Simulation summary

According to r²SCAN, MgZrPd<sub>6</sub> (space group P4/mmm) has a volume of 15.6 A^3/atom.